DFT results

r²SCAN+rVV10 gives Ni4 Re1 Y1 in F-43m (in the YMnNi4 lattice) a total magnetic moment per atom of 0.67 Bohr magnetons per atom.

TPSS gives C4H11NO2Te in Pmn2_1 an effective mass of electrons of 0.98 m_e.

r2SCAN meta-GGA predicts that ordered Cd0.375Zn0.625S0.75Se0.25 in P3m1 has a V/N of 22.4 Å3/atom.

DD-RSH-CAM predicts that AuZrPO5 in C2/c has a calculated VBM–CBM gap of 5.16 eV.